Calculated properties

When ordered Si<sub>0.5</sub>Sn<sub>0.5</sub> [P6<sub>3</sub>mc] (biaxially strained by +2% in the (0001) plane) is calculated with PET-OMAD-S (machine-learned potential), the energy relative to the unstrained cell is 7.858 meV/atom and the mean in-plane stress, positive in tension is 2.308 GPa.
When RuPd<sub>3</sub>Ir<sub>2</sub>Si<sub>3</sub> [Amm2] (using the RuPd<sub>3</sub>Ni<sub>2</sub>Si<sub>3</sub> cell parameters) is calculated with PBEsol, the density of states within about 0.2 eV of the Fermi level is 0.525 states/eV per atom, the shear modulus (Hill average) is 91.01 GPa, the Young's modulus (Hill average) is 250.7 GPa, the Poisson's ratio (Hill average) is 0.377, the longitudinal speed of sound in a polycrystal is 6.001 km/s and the transverse speed of sound in a polycrystal is 2.666 km/s.
When VF<sub>3</sub>Cl [Pm-3m] is calculated with r2SCAN, the largest spin moment on one atom is 1.794 μB.
When FeCu<sub>2</sub>Ga<sub>3</sub> [P4/mmm] is calculated with PET-OMat-S (machine-learned potential) (remark: without LO-TO splitting), the highest zone-center phonon frequency is 230 cm-1.
When Ag4Zn2TiGeS8 [C2] is calculated with PBEsol, the formation energy is -0.5 eV/atom.
We ran HSE06 on ScAsS<sub>4</sub> [I-4] (remark: doubtful: it relaxed to a cell whose proportions differ from the given one's by over 8%) and found that its theoretical band gap is 2.3 eV.
When RbPrTe<sub>2</sub> [R-3m] is calculated with PBEsol+U+SOC, the net magnetic moment is 0.5 μB/atom.
We ran HSE06 on CdHg<sub>2</sub>S<sub>2</sub>Se [Cmc2<sub>1</sub>] and found that its lattice constant a is 12.74 Å, its lattice constant b is 7.353 Å, its lattice constant c is 6.929 Å, its density is 6.721 g/cm³ and its mean distance to the nearest neighbour is 2.576 Å.
We ran PBEsol on CuAl3As2Te2 [P-4m2] (remark: doubtful) and found that its mean electronic relative permittivity is 10.20 and its long-wavelength refractive index (mean over directions) is 3.194.
We ran PBEsol on BaMgAg<sub>5</sub>P<sub>2</sub> [P4/mmm] and found that its formation energy is -0.3 eV/atom.
When Ni<sub>3</sub>CuAl<sub>2</sub> [P3m1] is calculated with EAM (force field) (remark: doubtful: it relaxed to a cell whose proportions differ from the given one's by over 8%), the shear modulus (Hill average) is 29.38 GPa, the Young's modulus (Hill average) is 76.54 GPa, the elastic constant C11 is 117.8 GPa, the elastic constant C12 is 44.80 GPa, the elastic constant C13 is 31.40 GPa and the elastic constant C33 is 130.3 GPa.
We ran PBEsol on LiO [F-43m] and found that its density of states within about 0.2 eV of the Fermi level is 1.855 states/eV per atom, its mean Fermi velocity is 1.670 10⁵ m/s and its energy relative to the P63/mmc structure is 748.8 meV/atom.
When AgZn<sub>2</sub>GaO<sub>4</sub> [I-42m] is calculated with SevenNet-0 (machine-learned potential), the volume is 13 Å³/atom.
When HfSnGe<sub>2</sub>O<sub>8</sub> [C2/m] is calculated with HSE06, the theoretical band gap is 3.7 eV.
When NbRuIr<sub>2</sub> [P4/mmm] is calculated with PBEsol, the formation energy is -0.5 eV/atom.
We ran mBEEF on Zr<sub>3</sub>Ga<sub>3</sub>Al<sub>2</sub> [Pmmm] and found that its volume is 18 Å³/atom.